DFT results

[DFT (PBE)] Hf2O12Si3Ti [P2, #3] (remark: doubtful: it includes the strain energy of another functional's geometry): enthalpy of mixing ΔH_mix from the P2 end members TiSiO4 and HfSiO4 = -7.788 meV/atom